With harmonic transition-state theory on RPBE//rev-vdW-DF2, we obtain for SiI₃OH* dissociation to SiI₃* and OH* on the silicon-terminated hexagonal MoSi₂(10-11) surface (remark: the surface itself rearranges) a log₁₀ of the surface reaction probability per collision from the gas phase at 300 °C of -20.0.